Crystal & Space group & System & Functional & Result \\
\hline
Ru & P63/mmc & Cu-Cl pair (Cu on Ru's site and Cl off-centre on a vacant Ru site), 96-site supercell, 2.81 Å apart, on lattice sites 2.71 Å apart, sharing 1 host neighbour, Cl beside 3 Ru & DFT-r2SCAN & change in relaxation volume upon pair formation 0.1 Å3; greatest distance moved by a host atom 0.10 Å; Bader charge on Cu 0.07 e; minimum Cu-Ru distance 2.60 Å; offset Δr(Cu) from the lattice site 0.08 Å; Bader charge on Cl -0.48 e \\
NiSi & Pnma & Pt on one Ni site paired with O displaced from the center of a second, vacant Ni site, MnP structure type, 96-site cell, separated by 3.42 Å (3.34 Å between the unrelaxed lattice sites), 1 common host neighbour(s), O with 3 Si neighbours & DFT-r2SCAN & change in relaxation volume upon pair formation 0.0 Å3; greatest distance moved by a host atom 0.31 Å; Bader charge on Pt -1.66 e; minimum Pt-Si distance 2.37 Å; offset Δr(Pt) from the lattice site 0.14 Å; Bader charge on O -1.74 e \\
Cu & Fm$\bar{3}$m & interstitial B paired with Co substituting for Cu, 108-site supercell, pair separation 1.83 Å, 4 common host neighbors, B coordinated by 5 Cu & DFT-r2SCAN & change in relaxation volume upon pair formation -1.3 Å3; greatest distance moved by a host atom 0.16 Å; Bader charge on Co 0.04 e; minimum Co-Cu distance 2.47 Å; offset Δr(Co) from the lattice site 0.14 Å; Bader charge on B -0.22 e \\
RuAl & Pm-3m & F-O pair (F off-centre on a vacant Ru site and interstitial O), CsCl type structure, 108-site supercell, 2.90 Å apart, sharing no host neighbours, F beside 2 Al, O beside 2 Al & DFT-r2SCAN & change in relaxation volume upon pair formation -1.3 Å3; greatest distance moved by a host atom 0.29 Å; Bader charge on F -0.92 e; minimum F-Al distance 1.99 Å; offset Δr(F) from the lattice site 0.88 Å; Bader charge on O -1.43 e \\
Ir & Fm-3m & H-N pair (interstitial H and interstitial N), 108-site supercell, 2.20 Å apart, sharing no host neighbours, H beside 3 Ir, N beside 4 Ir & DFT-r2SCAN & change in relaxation volume upon pair formation 0.4 Å3; greatest distance moved by a host atom 0.25 Å; Bader charge on H -0.05 e; minimum H-Ir distance 1.76 Å; Bader charge on N -0.86 e; minimum N-Ir distance 1.91 Å \\
Co & Fm-3m & Ti-O pair (Ti on Co's site and interstitial O), 108-site supercell, 3.96 Å apart, sharing 1 host neighbour, O beside 6 Co, antiparallel moments & DFT-r2SCAN & change in relaxation volume upon pair formation 0.0 Å3; greatest distance moved by a host atom 0.18 Å; Bader charge on Ti 1.32 e; minimum Ti-Co distance 2.44 Å; offset Δr(Ti) from the lattice site 0.03 Å; Bader charge on O -1.16 e \\
Mo & Im$\bar{3}$m & substitutional Ru-Cl pair (both on Mo sites), 108-site supercell, 4.76 Å apart on lattice sites 4.46 Å apart, no shared host neighbours & DFT-r2SCAN & change in relaxation volume upon pair formation 0.0 Å3; greatest distance moved by a host atom 0.08 Å; Bader charge on Ru -0.82 e; minimum Ru-Mo distance 2.74 Å; offset Δr(Ru) from the lattice site 0.00 Å; Bader charge on Cl -0.79 e \\
Al & Fm$\bar{3}$m & interstitial N paired with Co substituting for Al, 108-site supercell, pair distance 1.96 Å, no shared host neighbors, N coordinated to 3 Al & DFT-r2SCAN & change in relaxation volume upon pair formation 1.0 Å3; greatest distance moved by a host atom 0.08 Å; Bader charge on Co -1.55 e; minimum Co-Al distance 2.51 Å; offset Δr(Co) from the lattice site 0.33 Å; Bader charge on N -2.18 e \\